{"formula": "splitting of N2H4* into 2 NH2* on the rhodium (111) facet bearing an acetylacetonate (acac) adlayer of 1.9 ligands per nm²", "case": "1.57 nm² cell, acac: acetylacetonate", "xc": "RPBE//rev-vdW-DF2", "remark": "any barrier to entering the layer is left out", "Ea,app (from the gas-phase reactant) [eV]": -0.06}